Computed values

Sr5Sn3 in I4/mcm, (101) surface, ending in Sr over Sr and Sn by r²SCAN -> workfunction 2.52 eV
cubic Al₁₆Co₇Ti₆(111) surface in Fm-3m, terminated by 3 Al, with Al beneath by r²SCAN -> workfunction 4.48 eV
tetragonal Pd₂₁Ge₈(100) surface in I4₁/a, terminated by 0.5 Pd (out of PdGe), with Ge beneath by r²SCAN -> workfunction 4.63 eV
orthorhombic GaIrRuY₂(011) surface in Imm2, terminated by a half-occupied layer of Ga, with Ru beneath by r²SCAN -> workfunction 3.77 eV
Mn2Ga2Ge in C2/m, (001) surface, ending in Ga over Mn by r²SCAN -> workfunction 4.43 eV
cubic AgCu₄Dy(111) surface in F-43m, terminated by 3 Cu, with Dy beneath by r²SCAN -> workfunction 4.70 eV
triclinic CuAg₂YF₈(011) surface in P-1, terminated by a half-occupied layer of Cu, with F beneath by r²SCAN -> workfunction 7.08 eV
tetragonal In₅IrPr(100) surface in P4/mmm, terminated by 3 In, with PrIrIn₂ beneath by r²SCAN -> workfunction 4.42 eV
orthorhombic In₄Pd₂Y₅(010) surface in Pbam, In-terminated, with Y beneath by r²SCAN -> workfunction 3.77 eV
AlB2-type MnB₂(0001) surface, terminated by 2 B, with Mn beneath by r²SCAN -> workfunction 6.41 eV [measured: MnB2 (P6/mmm): work function 4.14 eV (probably effective work function, thermionic emission)]
tetragonal GaAg₂Ca₅(001) surface in I4/mcm, terminated by a half-occupied layer of Ga, with 2 Ca beneath by r²SCAN -> workfunction 3.34 eV
MgCu4Sn-type Ni₄MgLa(100) surface, terminated by 2 Ni, with La beneath by r²SCAN -> workfunction 3.68 eV